Within DFT (LDA), ordered InP0.75Sb0.25 in P-43m, cubic is found to have a theoretical Vickers hardness (H_v, empirical model) of 4.403 GPa, a polycrystalline longitudinal elastic wave velocity v_l of 4.409 km s⁻¹, a v_t (polycrystal) of 2.360 km s⁻¹ and a Debye temperature from elastic constants of 262.5 K.